DFT results

MACE-MPA-0 (machine-learned potential) predicts that Sr2InGaO5 in Ima2 has a highest Γ-point phonon frequency of the simulation cell of 667.1 cm^-1.
PET-OMat-S+D3(BJ) (machine-learned potential) gives Cs3RbNi2Bi4 in Amm2 a highest Γ-point phonon frequency of the simulation cell of 237.3 cm^-1 and an excess enthalpy over a mechanical mixture of Cmcm Cs2NiBi2 and Cmcm Rb2NiBi2 of -2.064 meV atom⁻¹.